We ran PBEsol on r2SCAN+rVV10 geometries on a T-phase (P4mm) PbZr0.5Ti0.5O3 (001) layer between two grounded Rh (001) contacts (16 cation planes thick, ending in (Zr,Ti)O2 below and PbO above, ordered alloy, fcc Rh strained to fit the film, single domain) (remark: not checked against measurements; the electrode is strained by up to 6.0%; an interface reacted) and found that its ΔΦ_Bn (mean of top and bottom interfaces, up minus down polarization) is 0.34 eV and its energy difference between the two polarisation directions (upward minus downward) is -0.72 J m-2.

We ran r2SCAN + one-dimensional multiphonon theory with HSE06 coupling on a Pt atom occupying a Ga lattice site (PtGa) in zincblende gallium phosphide (F-43m) (net spin 2 μB at charge +1 and 3 μB at charge 0) (remark: the spin is unsure; from an extrapolated curve; such values missed their lab check badly, and real capture can be far faster) and found that its σ_p (direct multiphonon, 300 K, q = 0) is 1.2e-14 cm².

We ran HSE06 on a Mo atom occupying a Ga lattice site (MoGa) in cubic gallium arsenide (net spin 2 μB at charge +1 and 1 μB at charge 0) (remark: the spin is unsure; such values missed their lab check) and found that its PL FWHM (0 K, electron capture, initial charge +1) is 0.10 eV and its emission bandwidth at 0 K for hole capture by a center of charge 0 is 0.10 eV.

We ran rev-vdW-DF2 on r2SCAN+rVV10 geometries on the reaction Si-O + H2S → Si-SH + H-O of one molecule with one Si-O bond in FSG (SiOF) with 7 at.% F (modeled as Si36F8O68) (at one 1.63 Å bond picked for a low product, with the attacked Si bonded to 4 O, and the leaving O to 2 Si at an angle of 128° to the bond) (remark: the same calculation in r2SCAN+rVV10 missed its lab check on reaction energies; the glass is a bond-switching model) and found that its ΔE_rxn (vs. free molecule + empty glass, negative = favourable) is -0.01 eV.

We ran transition-state theory on r2SCAN+rVV10 on a single Ge adatom on Ag(111) (remark: this method missed its lab check on barriers; the prefactor is assumed, and may be tenfold off) and found that its rate per path of the adatom exchange mechanism with a surface-layer atom at 25 °C is 0.32 s⁻¹, its rate per path of the adatom exchange mechanism with a surface-layer atom at 100 °C is 120 s⁻¹, its rate per path of the adatom exchange mechanism with a surface-layer atom at 250 °C is 99000 s⁻¹ and its rate per path of the adatom exchange mechanism with a surface-layer atom at 400 °C is 4.2e+06 s⁻¹.

When the ligand transfer F* + Hacac → acac* + HF, which hands acac to a top Hf atom (originally bonded to 6 F) on HfF4(-111) facet (1.78 nm² cell) is calculated with r2SCAN+rVV10, the ΔZPE of activation from the adsorbed state is -0.10 eV, the ZPVE correction to the saddle-point energy relative to isolated reactants is -0.06 eV, the ΔZPE of adsorption before reaction is 0.05 eV and the zero-point energy correction to the reaction energy, from separated reactants to separated products is -0.09 eV.

We ran PBEsol on HSE06 geometries on a H interstitial adjacent to a Si atom occupying an Y lattice site (H_i–Si_Y) in cubic yttrium oxide (Ia-3) (charge +1, spin 1/2, on the Y site with 6 O at a mean 2.28 Å, about C1 symmetry, nucleus: Si with 3 O at 1.66 to 1.67 Å, part of the defect and with the most spin) (remark: this charge is never the stable one) and found that its spin-up minus spin-down electron count in the atom's Voronoi cell is 0.347 electrons.

When Mo at the Σ9 (221)[1-10] symmetric tilt grain boundary in fcc Rh (substituting for Rh, 4.62 solute atoms per nm²) is calculated with LAK + Landauer transport (remark: the same calculation in r2SCAN missed its lab check on pure metals' clean boundaries; may not be converged), the ΔRA relative to the clean boundary is 0.205 fΩ m², the areal resistance is 0.602 fΩ m², the 1 − T̄ (T̄ = mean electron transmission probability) is 57.8 % and the ballistic Landauer conductance per unit area is 0.9610 ×10¹⁵ S/m².

When amorphous In-Zn-O with In:Zn = 1:5 (defect-free) is calculated with HSE06 ΔSCF on r2SCAN geometries (remark: such values missed their lab check; a learned potential made the glass), the ΔΔE_B(O 1s − Zn 2p), atom-averaged, relative to crystalline ZnO, highest of 6 quenched samples is -0.35 eV and the 1σ spread of the change in the mean binding energy difference (O 1s − Zn 2p) across 6 quenched samples is 0.07 eV.

We ran transition-state theory on r2SCAN+rVV10 on the reaction Ga-O + H2S → Ga-SH + H-O of one molecule with one Ga-O bond in amorphous Ga2O3 (at one 1.85 Å bond picked as typical, with the attacked Ga bonded to 5 O, and the leaving O to 2 Ga at an angle of 126° to the bond) (remark: not checked against measurements; a learned potential made the glass; other bonds change too; the search is unsure in glasses with a metal; rough, as the saddle's unstable mode wasn't resolved; the attacked bond doesn't fully break; no tunnelling or back reaction) and found that its log₁₀ k (k in s⁻¹, from the reactant complex, 400 °C) is 9.6, its log10 of the reaction rate per bond in s⁻¹ at 400 °C, in equilibrium with the gas at 1 bar is -11.2, its log₁₀ k (k in s⁻¹, from the reactant complex, 900 °C) is 11.0 and its log10 of the reaction rate per bond in s⁻¹ at 900 °C, in equilibrium with the gas at 1 bar is -4.7.

When HNMe2 adsorbed on bare β-Si3N4(10-10) (coverage 0.76 per nm², intact) is calculated with rev-vdW-DF2//r2SCAN+rVV10 (remark: not checked against measurements; a bond of the surface opens), the adsorption energy, defined as E(adsorbate/surface) − E(surface) − E(free adsorbate) is -2.64 eV.

When an O-site vacancy adjacent to a Sc atom occupying a Hf lattice site (VO–ScHf) in HZO (HfZrO4) (Pc) (on the O site with 2 Hf + 2 Zr neighbours at a mean 2.19 Å, net spin 0 μB at charge -1 and 1 μB at charge -2) is calculated with r²SCAN (remark: the pair isn't bound at some charges; the host also self-traps holes; such energies were too low in their lab check), the vertical emission energy for radiative hole capture at charge state -2 is 3.72 eV.

When an O atom (neighbours Ga at 1.82 Å (which has 4 O), Ga at 1.95 Å (5 O), Zn at 1.98 Å (4 O)) in amorphous Ga-Zn-O with Ga:Zn = 2:1 (defect-free, quenched sample 4, 1 eV broadening, energy scale calibrated to ZnO's measured peak) is calculated with LAK with a full core hole on r2SCAN geometries (remark: such values missed their lab check; a learned potential made the glass), the O K-edge onset energy (σ = 0.25 Mb) is 532.06 eV, the E_centroid (O K-edge XAS, 528–548 eV) is 538.75 eV, the photon energy of the 1st of 2 absorption maxima at the oxygen K edge is 533.9 eV and the E_peak (O K-edge XAS, 2nd of 2 peaks) is 541.3 eV.

We ran B3LYP-D4/C-PCM on the 2nd intermediate of H3O⁺-mediated acid hydrolysis of the Si–N bond of SiF3–NHSi(OH)3 (cluster model, silicon nitride) in aqueous solution (3 further explicit waters, etchant at 1 mol/L, associative path; at this point: adduct) and found that its silicon–nitrogen separation along the bond to the leaving group is 1.721 Å, its Si–O distance to the incoming group is 1.690 Å and its angle subtended at the central atom by the added group and the leaving group is 121 °.

When the second intermediate in the aqueous cleavage of the Si-O bond of Si(CH3)(OH)2-OSi(OH)3 (a cluster model of a low-k organosilicate) by HF with HCl (3 further explicit waters, etchant at 1 mol/L, its parts already together, associative path; at this point: adduct) is calculated with B3LYP-D4/C-PCM, the silicon–oxygen separation along the bond to the leaving group is 1.954 Å, the Si–F distance to the incoming group is 1.683 Å and the angle subtended at the central atom by the added group and the leaving group is 171 °.

We ran PBE0-D3(BJ)/SMD//B3LYP-D4 with no outer waters on the aqueous equilibrium [Au(H2O)2]⁺ + C10H12N2O8⁴⁻ ⇌ [Au(C10H13N2O8)(OH)]³⁻ + H2O (ligand, in any protonation state: ethylenediaminetetraacetate) (remark: the same calculation in ωB97M-V/SMD missed its lab check; the method's mean absolute error on like measurements is 10.0 log units) and found that its lg K for complex formation at 25 °C is 22.2.